{"formula": "Zn2GeSe4", "sg": "I-42m", "xc": "hybrid DFT (HSE06)", "theoretical smallest valence-to-conduction band separation at the same k-point [eV]": 2.52, "theoretical energy gap including spin-orbit interaction [eV]": 2.40}
{"formula": "ScPd4Au4(411)", "sg": "I4/mmm", "xc": "DFT (r2SCAN)", "surface energy per unit area [J/m^2]": 1.38}
{"formula": "TiTaC2", "sg": "P4/mmm", "case": "isolated N solute atom", "xc": "DFT (r2SCAN)", "C-site substitutional solution enthalpy of N [eV]": -2.39, "heat of solution of nitrogen on the carbon sublattice at the solubility limit [eV]": 0.20, "ΔV per N-for-C substitution [Å3]": -1.0}
{"formula": "Cs2Hg3Se4", "sg": "Ibam", "xc": "r²SCAN+rVV10", "heat of formation [eV per atom]": -0.75}
{"formula": "ScFe3Co8Ga4", "sg": "R-3m", "xc": "DFT (r2SCAN)", "bulk modulus B0 [GPa]": 181}
{"formula": "SmY15O24", "sg": "C2", "xc": "DFT (r2SCAN)", "D_calc [g/cm3]": 5.16, "formation energy ΔEcp relative to the most competing phases [meV per atom]": 1}
{"formula": "NiRuS4", "sg": "P21/c", "xc": "DFT (r2SCAN)", "heat of formation [eV per atom]": -0.56}
{"formula": "Zn3TeSe2(11-21)", "sg": "P3m1", "xc": "r²SCAN+rVV10", "surface energy per unit area [J/m^2]": 0.63}
{"formula": "Y8OsSi7O28", "sg": "Cm", "xc": "revTPSS", "magnetic moment per atom [Bohr magnetons per atom]": 0.00}
{"formula": "SrCa3O4", "sg": "R-3m", "xc": "DFT (r2SCAN)", "shear modulus of elasticity [GPa]": 74, "tensile modulus [GPa]": 182}
{"formula": "LiZr15N16", "sg": "Im-3m", "case": "no spin", "xc": "DFT (r2SCAN)", "heat of formation [eV per atom]": -1.91}
{"formula": "Na2Zn2Si2O7", "sg": "Ama2", "xc": "r²SCAN+rVV10", "shear modulus of elasticity [GPa]": 42, "tensile modulus [GPa]": 105}